First-principles data

1. 3C-SiC [F-43m], carbon divacancy (V_C–V_C), 3C stacking, Q = +1 e, electron spin 1/2, symmetry ≈ Cs: PBEsol on HSE06 geometries total spin population on the C atoms 0.35 electrons, total spin population on the Si atoms 0.65 electrons
2. polar Pca2₁ Hf0.5Zr0.5O2 containing Ca on 3.12% of cation sites together with compensating O-site vacancies on 1.56% of O sites, (111)-oriented film at -3% epitaxial strain, biaxial, one Zr16Hf15CaO63 special quasirandom structure, uniform switching in which polar layers become spacers and vice versa: HSE06 on r2SCAN+rVV10 geometries calculated electronic band gap (at the transition state) 5.23 eV
3. Si(100)-(2×1), with one H on each dimer atom, etch step H2O2(g) → H2O (near the surface, with no covalent bond to it) + O (on its neighbour Si and a further Si), with the surface's Si-Si parted (the first reaction of H2O2 near the Si-Si back bond of (*Si)2(*SiH)SiH), 1.18 nm² cell: HSE06-D3(BJ)//r2SCAN+rVV10 with a CCSD(T) cluster correction (remark: r2SCAN+rVV10 missed its lab check on barriers; another bond may react more easily) activation energy from the adsorbed state 1.10 eV, relative energy of the transition state, with the separated reactants as zero 0.85 eV, backward reaction barrier 5.91 eV, overall barrier (largest rise from any state to a later one) 1.10 eV
4. pre-reaction complex of the gas-phase silylation InCl3 + SiHCl3 → In(SiCl3)Cl2 + HCl, in the singlet electronic state: ωB97X-D3(BJ) H-Cl internuclear distance for the bond formed in going from reactants to products 3.12 Å, Mayer bond order of the new H–Cl bond made by the reaction 0.00